Computed values

When RhNi5Cr2 (Immm, no. 71) is calculated with r2SCAN, the ⟨q_Bader⟩(Cr) is 0.71 e, the ⟨q_Bader⟩(Ni) is -0.19 e and the ⟨q_Bader⟩(Rh) is -0.47 e.

When Fe7Pt (Im-3m) is calculated with r2SCAN, the ⟨q_Bader⟩(Fe) is 0.19 e and the ⟨q_Bader⟩(Pt) is -1.32 e.